Calculated properties

With r²SCAN+rVV10, we obtain for Na4SiSe4 (Pnma) an elastic constant (C44) of 14.5 GPa, an elastic constant (C55) of 14.7 GPa and an elastic constant (C66) of 15.2 GPa.

Calculations on Y3ZrO (Pm-3m) with r²SCAN yield an electrons per atom (filled shells, Y 4d) of 2.0, a band centre from the Fermi level (filled shells, Y 4d) of -1.56 eV, an electrons per atom (filled shells, Zr 4d) of 2.9, a band centre from the Fermi level (filled shells, Zr 4d) of -1.11 eV, an electrons per atom (filled shells, O 2p) of 4.9 and a band centre from the Fermi level (filled shells, O 2p) of -5.74 eV.